Simulation summary

We ran HSE06 on a nearest-neighbor $\mathrm{Ga_{Mg}}$–$\mathrm{Ga_{Mg}}$ pair in rock salt MgO and found that its complex binding energy for Fermi energy at the valence band edge (isolated defects minus complex) is -0.43 eV, its complex binding energy for Fermi energy at mid-gap (isolated defects minus complex) is -0.43 eV, its complex binding energy for Fermi energy at the conduction band edge (isolated defects minus complex) is -0.12 eV and its complex binding energy for neutral pair from neutral constituents (isolated defects minus complex) is 0.88 eV.

We ran r²SCAN on a self-trapped hole in K2LiAlP2 [Ibam] (remark: no self-trapped carrier was found) and found that its self-trapping energy is 0.00 eV.